DFT results

Within r2SCAN+rVV10, the (010) surface plane of V₅Mo (#12) (8.5 Å film) is found to have a work function of 4.89 eV.

A neutral Mg monovacancy (next to 4 Ag and 4 Mg) in Mg₂LaAg (#216) (64-atom cell) was studied in r2SCAN, where its mean outward shift of the defect site's first shell of neighbours equals -0.571 Å and its largest shift of a host atom equals 1.115 Å.

Within PBEsol, a neutral S vacancy (next to 2 Co) in CsYbCoS3 (Cmcm) (36-atom cell) is found to have a largest shift of a host atom of 0.447 Å.

Within r2SCAN, FeNi₅P (#123) is found to have a density of states within about 0.4 eV of the Fermi level of 0.484 states/eV per atom, a spin polarisation near the Fermi level of -31.12 % and a largest spin moment on one atom of 3.360 μB.

Within PBEsol, Pd₃Ge₄ (#166) (remark: without LO-TO splitting) is found to have a highest zone-center phonon frequency of 235 cm-1.

Within r2SCAN, the neutral N interstitial in VPt₂Pd (#123) (32-atom cell) is found to have a largest shift of a host atom of 0.157 Å.

Within PBEsol, the (110) surface plane of Ca₂GaSi (#38) (8.9 Å film) is found to have a surface energy of 0.89 J/m2.

The (11-20) surface plane of HgAsP (#160) (10.2 Å film) was studied in PBEsol, where its ionization energy equals 4.67 eV.

A sheet of Pt2S3Se (P2/m) (1 layer) was studied in optB88-vdW, where its ionization energy equals 6.25 eV.

Ag on the Ir site in Y₂IrSi (#5) (1 in 7) was studied in LDA (remark: doubtful: it includes the strain energy of another functional's geometry), where its substitution energy equals 1.22 eV.

The (001) surface plane of MgYPd (#62) (12.8 Å film) was studied in r2SCAN, where its density of states within about 0.2 eV of the Fermi level equals 0.745 states/eV per atom.

Within HSE06, Lu on the La site (next to 3 As, 2 Bi and 1 Te) in La₆BiAs₃Te₂ (#2) (1 in 18) is found to have a density of states within about 0.4 eV of the Fermi level of 0.310 states/eV per atom.